ωB97X-D3(BJ) gives gaseous SbH2Br⁻ (doublet, anion of: bromodihydridoantimony) a harmonic normal-mode frequency no. 1 of 6 counted from the lowest of 105 1/cm, a harmonic normal-mode frequency no. 2 of 6 counted from the lowest of 246 1/cm, a harmonic normal-mode frequency no. 3 of 6 counted from the lowest of 324 1/cm, a harmonic normal-mode frequency no. 4 of 6 counted from the lowest of 852 1/cm, a harmonic normal-mode frequency no. 5 of 6 counted from the lowest of 1969 1/cm and a harmonic normal-mode frequency no. 6 of 6 counted from the lowest of 1972 1/cm.

GGA-PBEsol predicts that the band of the Si-Si stretch of SiH3 bonded to Si (mixed with the motion of the slab's own bonds; one mode per cell) at the reacting site after the step SiH4(g) → SiH3* + H* (at two bonded surface atoms (bare Si and bare Si)) on otherwise hydrogen-covered silicon (110) face (1.3 nm² per periodic cell) (remark: the product may have lower forms; less sure, as it couples to atoms that were held) has a harmonic frequency ω of 443 1/cm.

GGA-PBEsol predicts that the band of the symmetric C-H stretch of CH3 bonded to C (one mode per cell) at the reacting site after the step O-H* + Si(nPr)Cl3 → O-Si(nPr)Cl2* + HCl on OH-terminated amorphous SiO2 (4.1 OH nm⁻²) (1.5 nm² per periodic cell) (remark: such values missed their lab check in r2SCAN+rVV10; one small patch, and a learned potential made the glass; the product may have lower forms) has a harmonic frequency ω of 2946 1/cm.

rev-vdW-DF2 gives the band of the O-H stretch of hydrogen-bonded OH bonded to two Hf and Mo (one mode per cell) at the reacting site after the step Mo(CO)6 → Mo(CO)5* + CO on hydroxylated (-111)-oriented monoclinic HfO2 surface with 2.3 × 10¹⁴ terminal and 2.3 × 10¹⁴ bridging OH per cm² (1.3 nm² per periodic cell) (remark: such values missed their lab check in r2SCAN+rVV10; the product may have lower forms) a harmonic frequency ω of 2534 1/cm.

r²SCAN+rVV10 predicts that the band of the antisymmetric Mo-F stretch of F bonded to Mo (mixed with the wag of NH2 bonded to Si; motion of the slab's own bonds; 5 modes per cell) at the reacting site before the step N-MoF5* + N2H4 → N-MoF4(NHNH2)* + HF (earlier: MoF6 binds at N-H and loses F as HF; one surface proton had also moved) on β-Si3N4(0001) with 6.0 NH2 and 6.0 NH per nm² (1.5 nm² cell) (remark: such values missed their lab check in r2SCAN+rVV10; less sure, as it couples to atoms that were held) has an intensity-weighted mean harmonic frequency of 548 1/cm and a harmonic vibrational frequency upon H-to-D isotopic substitution of 520 1/cm.

HSE06 at r²SCAN's lattice predicts that a Si substitutional on In adjacent to an In vacancy in ZB InP (charge -2, Cs symmetry, local vibrational mode: the highest of 6 found about its light atoms, mainly a stretch of P-Si) (remark: further local modes may be missing) has a harmonic vibrational frequency (64-site supercell, single k-point) of 454 1/cm.

r²SCAN+rVV10 predicts that a gain peak (mostly the antisymmetric C-H stretch of CH3 bonded to C; the 3rd highest in wavenumber of 3 such) in the infrared difference spectrum (after less before, reacting groups only, field normal to the surface, 20 cm-1 line width) of the step AsH2C(CH3)3(g) → AsHC(CH3)3* + H* (at two bonded surface atoms (bare Al and bare As)) on clean AlAs(110) (1.4 nm² per periodic cell) (remark: the product may have lower forms) has a harmonic frequency ω of 3037 1/cm.

GGA-PBEsol gives the band of the skeletal bend at CH bonded to two C and Hf (the lower in wavenumber of 2 such; one mode per cell) at the reacting site after the step O-H* + Hf(MeCp)2Me(OMe) → O-Hf(MeCp)2(OMe)* + CH4 on hydroxylated α-Al2O3(0001), with 15.3 bridging OH per nm² (1.4 nm² cell) (remark: such values missed their lab check in r2SCAN+rVV10; the product may have lower forms) a harmonic frequency ω of 607 1/cm.